First-principles data

Task: estimate the DFT (r2SCAN) result for ScTiFe₄ [F4̄3m].
Answer: average energy of a set of vacancies 3.04 eV

Q: What does r²SCAN+rVV10 give for a (110)-oriented surface of Lu₃Pd₅ [Cmcm]?
A: The work function φ is 3.77 eV.